harmonic transition-state theory on r2SCAN+rVV10//rev-vdW-DF2 predicts that the reaction O2* → 2 O* on Ru(10-15) precovered with 8.9 O per nm² (1.35 nm² cell) (remark: the same calculation in rev-vdW-DF2 missed its lab check on clean surfaces' barriers; the layer rearranges into a higher form than its reference, and a lower one may exist; the search may have missed a lower arrangement of the layer) has a log10 of the forward rate constant in s⁻¹ (200 °C) of 8.1, a log10 of the forward rate constant in s⁻¹ (300 °C) of 8.9, a log10 of the forward rate constant in s⁻¹ (400 °C) of 9.6 and a log10 of the backward rate constant in s⁻¹ (300 °C, per site at unit coverages) of -9.2.
harmonic transition-state theory on optB88-vdW//rev-vdW-DF2 predicts that the reaction CH3CC* + O* → CH2CC* + OH* on Mo(321) (remark: the same calculation in rev-vdW-DF2 missed its lab check on barriers) has a log10 of the forward rate constant in s⁻¹ (200 °C, per site at unit coverages) of -1.9, a log10 of the forward rate constant in s⁻¹ (300 °C, per site at unit coverages) of 0.6, a log10 of the forward rate constant in s⁻¹ (400 °C, per site at unit coverages) of 2.4 and a log10 of the backward rate constant in s⁻¹ (300 °C, per site at unit coverages) of 5.0.